DFT results

* antipolar Pbca Hf₀.₅Zr₀.₅O₂ co-doped with 3.12% Sc on the cation sublattice and 1.56% H on the anion sublattice, fully relaxed Zr₁₆Hf₁₅ScO₆₃H supercell, one special quasi-random structure: r2SCAN+rVV10 average Bader charge of Sc 2.11 e, average Bader charge of Hf 2.73 e, average Bader charge of Zr 2.69 e, average Bader charge of O -1.35 e, average Bader charge of H -0.65 e
* Sc-doped polar orthorhombic Hf₀.₅Zr₀.₅O₂ (Pca2₁) with Sc on 12.5% of cation sites and charge-compensating vacancies on 3.12% of O sites, lattice-matched to the polar phase's (001) plane under +2% biaxial strain, own minimum-energy orientation, cation disorder from a single Hf₁₄Zr₁₄Sc₄O₆₂ SQS: r2SCAN+rVV10 average Bader charge of Sc 2.12 e, average Bader charge of Hf 2.73 e, average Bader charge of Zr 2.68 e, average Bader charge of O -1.36 e
* monoclinic (P21/c) HfO2 with Sc on 3.12% of the cation sites and V on 3.12% of the cation sites, stress-free, one quasi-random Hf30ScVO64 cell: r2SCAN+rVV10 average Bader charge of Sc 2.12 e, average Bader charge of Hf 2.72 e, average Bader charge of V 2.34 e, average Bader charge of O -1.35 e